Simulation summary

Within PBEsol+SOC, D019 MoCo3 is found to have a density of states within about 0.4 eV of the Fermi level of 0.963 states/eV per atom, a largest spin moment on one atom of 0.369 μB and a largest orbital moment on one atom, in size of 0.013 μB.
Nb3WO8 (Pm-3m) (+1.6% uniaxial strain along [111]) was studied in r²SCAN+SOC, where its density of states within about 0.4 eV of the Fermi level equals 1.079 states/eV per atom, its energy relative to the unstrained cell equals 1.039 meV/atom and its uniaxial stress, positive in tension equals 2.412 GPa.
Nb1 S4 Sn1 (P2/m) was studied in LDA (VWN), where its density of states within about 0.4 eV of the Fermi level equals 0.367 states/eV per atom.
Within SCAN, Si8 Ta3 Ti1 (C222) is found to have a density of states within about 0.4 eV of the Fermi level of 0.291 states/eV per atom.